Computed values

Nb₃Ta (P2/m) / r²SCAN / electron-phonon coupling constant λ: 1.366 / electrons' mean free path at 300 K: 2.318 nm
PtRuZnZr (Pmmm) / r²SCAN / electron-phonon coupling constant λ: 0.103 / electrons' mean free path at 300 K: 30.84 nm